DFT results

crystal, space group, system, theory, remark, result
tetragonal WSi2, "I4/mmm, no. 139", "Mo diffusion via vacancies, replacing tungsten, with a tungsten-site vacancy as its partner", RPBE on r2SCAN geometries, not checked against measurements; a structure wasn't relaxed in its final electronic state; an upper bound; activation energies built on it missed their lab check, "migration energy in the (001) plane 6.60 eV; upper-bound activation energy for migration in three dimensions 9.24 eV; highest saddle-point energy for solute jumps, relative to the most stable solute–vacancy pair 6.48 eV"
ZnO, -, "interstitial Cu diffusion, path: the lowest for long-range travel within one plane, charge +1", r²SCAN, not checked against measurements, activation barrier for hopping 0.47 eV
tetragonal Al3Ti, "I4/mmm, no. 139", "native Ti interstitial, D0_22 structure", PBEsol, the same calculation in r2SCAN missed its lab check on diffusion in compounds; its lowest form is Ti on Al's site plus Al interstitial, "migration barrier perpendicular to the c axis 1.68 eV; Q⊥c (formation plus migration), stoichiometric crystal at 300 °C 5.24 eV; migration energy in the basal plane, referenced to the lowest-energy metastable state on the migration path 1.16 eV; transition-state energy for basal-plane migration, referenced to the unreconstructed defect 0.64 eV; activation energy for migration along [001] 1.90 eV; activation energy for diffusion along c (formation + migration), stoichiometric crystal at 300 °C 5.46 eV"
cubic BN, "F-43m, no. 216", "interstitial F diffusion, path: the lowest for long-range travel, charge +1", r²SCAN, depends on the cell's size; not checked against measurements, "activation barrier for hopping 1.43 eV; migration volume ΔVm = ∂Em/∂P 2.4 Å^3; rate of change of the diffusion barrier with equibiaxial tensile strain in the (001) plane, lowest value over orientations -137 meV/%; highest slope of migration energy vs. tensile biaxial strain in the (001) plane among hop orientations -3 meV/%; (∂Em/∂ε)_min over orientations, uniaxial stress along [110], tension positive -183 meV/%; highest change in migration barrier per unit tensile strain over all orientations, uniaxial stress along [110] 180 meV/%"
Mo vacancy on Mo/Si-terminated A15 Mo3Si(211), -, "bulk-terminated, minimum-surface-energy termination", PBEsol, the same calculation in r2SCAN missed its lab check on pure metals' adatoms; a lower path may exist; this ideal face wouldn't be stable in equilibrium, "Em (∥ [01-1]) 3.00 eV; diffusion activation energy Q = E_f + Em along [01-1], stoichiometric crystal at 300 °C 3.56 eV"
the Cu adatom on Al-terminated D513 Cu2Al3(0001), -, top atoms shifted to the lowest form found in the cut's own cell, r²SCAN, this method missed its lab check on pure metals' adatoms; this form of the face wouldn't be stable in equilibrium, saddle-point energy for migration relative to the initial site 1.24 eV
orthorhombic MoN, "Pnma, no. 62", "W diffusion via vacancies, on the Mo site, paired with a V_Mo, axes b < c < a", PBEsol on r2SCAN geometries, "not checked against measurements; the perfect host can distort, which makes this less sure; activation energies built on it missed their lab check", "Em along [100] 3.14 eV; upper-bound activation energy for migration in three dimensions 3.31 eV; highest saddle-point energy for solute jumps, relative to the most stable solute–vacancy pair 2.70 eV"
ferroelectric orthorhombic HfO2, -, "interstitial As diffusion, path: the lowest for long-range travel along one line, charge -1", r²SCAN, not checked against measurements, activation barrier for hopping 0.57 eV
diffusion of the Si self-interstitial in bulk B20 CoSi, -, -, r2SCAN+rVV10, "the same calculation in r2SCAN missed its lab check; the defect's lowest form includes an antisite, and might come apart", barrier to migration 0.81 eV
4H-SiC, "P63mc, no. 186", "interstitial Ru diffusion, path: the lowest for long-range travel within one plane, charge +2", HSE06, not checked against measurements, activation barrier for hopping 3.55 eV
orthorhombic TiSi2, "Fddd, no. 70", "Al diffusion via vacancies, Si-site substitutional–vacancy pair, vacancy also on the Si site, a shortest and c longest axis", RPBE on r2SCAN geometries, not checked against measurements; activation energies built on it missed their lab check, "Em (3D) 0.69 eV; highest saddle-point energy for solute jumps, relative to the most stable solute–vacancy pair 0.49 eV"
hexagonal Os, "P63/mmc, no. 194", "Ru diffusion via vacancies, replacing osmium, with an osmium-site vacancy as its partner", r²SCAN, not checked against measurements, "migration energy in the (001) plane 3.22 eV; upper-bound activation energy for migration in three dimensions 3.36 eV; highest saddle-point energy for solute jumps, relative to the most stable solute–vacancy pair 2.92 eV; solute–vacancy binding energy (positive = attractive) 0.04 eV"
adatom of calcium on the C15 Al2Ca(111) surface with calcium as the outermost layer, -, "topmost atoms moved to the most favorable positions found, as-cut periodicity retained", RPBE, the same calculation in r2SCAN missed its lab check on pure metals' adatoms; this form of the face wouldn't be stable in equilibrium, "saddle-point energy for migration relative to the initial site 0.25 eV; Arrhenius activation energy for diffusion (formation + migration), stoichiometric material at 300 °C 1.34 eV"
Ta, Im-3m, "Cu migration by the vacancy mechanism, path: the lowest for long-range travel, on Ta's site, paired with a vacancy of Ta", r²SCAN, -, activation barrier for hopping 1.15 eV
TiN, -, "v_{Ti}-mediated Sn_{Ti} diffusion, path: the lowest for long-range travel", RPBE, not checked against measurements, activation barrier for hopping 3.49 eV
hexagonal WC, "P-6m2, no. 187", interstitial Ag diffusion, r²SCAN, not checked against measurements, "migration energy in the (001) plane 1.84 eV; upper-bound activation energy for migration in three dimensions 3.77 eV; formation energy of the highest transition state for Ag migration, referenced to bulk Ag 15.70 eV; true interstitial energy above the ground-state configuration on a host lattice site 0.10 eV; diffusion barrier between interstitial sites, excluding paths that rest on a host atom's site 3.88 eV"
Si monovacancy on B20 RhSi(111) with Si termination, -, "bulk-terminated, minimum-surface-energy termination", RPBE, the same calculation in r2SCAN missed its lab check on pure metals' adatoms; this ideal face wouldn't be stable in equilibrium, "saddle-point energy for migration relative to the initial site 0.98 eV; Arrhenius activation energy for diffusion (formation + migration), stoichiometric material at 300 °C 1.33 eV"
rutile SnO2, -, "interstitial Ga diffusion, path: the lowest for long-range travel along one line, charge +3", HSE06, not checked against measurements, "activation barrier for hopping 0.11 eV; migration volume ΔVm = ∂Em/∂P 2.2 Å^3; strain derivative of the migration barrier for biaxial strain in the (001) plane (tensile positive) -23 meV/%; strain sensitivity of the diffusion (migration) barrier, ∂Em/∂ε, uniaxial stress along [100], tension positive -5 meV/%"
the Os vacancy on Al-terminated CsCl-type OsAl(111), -, "ideal cut, lowest-energy termination", RPBE, the same calculation in r2SCAN missed its lab check on pure metals' adatoms; may depend on the cell's size; this ideal face wouldn't be stable in equilibrium; uses lower magnetic states in which it wasn't relaxed, saddle-point energy for migration relative to the initial site 2.00 eV
cubic diamond (C), -, "interstitial Cl diffusion, path: the lowest for long-range travel, charge +1", PBEsol, -, activation barrier for hopping 0.73 eV
extra Al atom adsorbed on the terminating Al layer of CsCl-type NiAl(210), -, "bulk-terminated, minimum-surface-energy termination", RPBE, the same calculation in r2SCAN missed its lab check on pure metals' adatoms, "Em (∥ [001]) 0.52 eV; diffusion activation energy Q = E_f + Em along [001], stoichiometric crystal at 300 °C 1.29 eV"
anatase (TiO2), -, "interstitial Na diffusion, path: the lowest for long-range travel, charge +1", HSE06, not checked against measurements, "activation barrier for hopping 0.52 eV; migration volume ΔVm = ∂Em/∂P 3.0 Å^3; strain derivative of the migration barrier for biaxial strain in the (001) plane (tensile positive) 42 meV/%; (∂Em/∂ε)_min over orientations, uniaxial stress along [100], tension positive -86 meV/%; highest change in migration barrier per unit tensile strain over all orientations, uniaxial stress along [100] 120 meV/%"
the Rh adatom on fcc Rh(210), -, ideal cut, RPBE, the same calculation in r2SCAN missed its lab check; this ideal face wouldn't be stable in equilibrium, Em (∥ [001]) 1.25 eV; hopping barrier across [001] 1.25 eV
cubic RuTi, "Pm-3m, no. 221", "Mo diffusion via vacancies, replacing ruthenium, with a ruthenium-site vacancy as its partner", PBEsol on r2SCAN geometries, not checked against measurements; an upper bound; activation energies built on it missed their lab check, "Em (3D) 4.22 eV; highest saddle-point energy for solute jumps, relative to the most stable solute–vacancy pair 3.86 eV"